Simulation summary

Ag3LiBr4 [I-42m] by r²SCAN+rVV10 -> minimum Li–Br interatomic distance 2.50 Å, minimum Ag–Br interatomic distance 2.68 Å
WNBr3 [P-1] by r²SCAN+rVV10 -> minimum W–N interatomic distance 1.72 Å, minimum W–Br interatomic distance 2.44 Å
Zr5NbFe4 [P4/mmm] by r2SCAN meta-GGA -> minimum Zr–Fe interatomic distance 2.75 Å, minimum Zr–Nb interatomic distance 3.02 Å
UCdBa2S6 [C2/m] by r²SCAN+rVV10 -> minimum U–S interatomic distance 2.53 Å, minimum Cd–S interatomic distance 2.63 Å, minimum Ba–S interatomic distance 3.13 Å
AlZn4Ba2Si3 [P-4m2] by r2SCAN meta-GGA -> minimum Zn–Si interatomic distance 2.57 Å, minimum Zn–Al interatomic distance 2.63 Å, minimum Ba–Si interatomic distance 3.34 Å
Rb2InCrBr6 [Fm-3m] by r²SCAN+U+rVV10 -> minimum Cr–Br interatomic distance 2.56 Å, minimum In–Br interatomic distance 2.90 Å, minimum Rb–Br interatomic distance 3.86 Å
tokyoite (Ba2MnV2O9H) by r²SCAN+U -> minimum O–H interatomic distance 1.00 Å, minimum V–O interatomic distance 1.67 Å, minimum Mn–O interatomic distance 1.93 Å, minimum Ba–O interatomic distance 2.68 Å
Cu3NaF8 [P-1] by r2SCAN meta-GGA -> minimum Cu–F interatomic distance 1.89 Å, minimum Na–F interatomic distance 2.22 Å
Ru3Ta2Si2 [R3m] by r2SCAN meta-GGA -> minimum Ta–Ru interatomic distance 2.52 Å, minimum Ru–Si interatomic distance 2.53 Å
ScRhCu4 [F-43m] by r2SCAN meta-GGA -> nearest-neighbour spacing d(Cu–Cu) 2.40 Å, minimum Rh–Cu interatomic distance 2.82 Å, minimum Sc–Cu interatomic distance 2.83 Å
PaNdSe4 [C2/m] by r²SCAN+rVV10 -> minimum Pa–Se interatomic distance 2.73 Å, minimum Nd–Se interatomic distance 2.93 Å
In2Te3 [Cm] by r²SCAN+rVV10 -> minimum In–Te interatomic distance 2.81 Å